Calculated properties

bare (100) face of TiN, Mo(CO)6 adsorbed on a full inhibitor layer of pyrrole (bound by pyrrole → C4H4N* + ½ H2; 3.9 per nm²), less one molecule per cell,, surface cell area 1.78 nm² | rev-vdW-DF2//r2SCAN+rVV10 (remark: not checked against measurements; the inhibitors move aside, over an unknown barrier) | ΔE_ads for the molecularly adsorbed state (negative = stable): -0.88 eV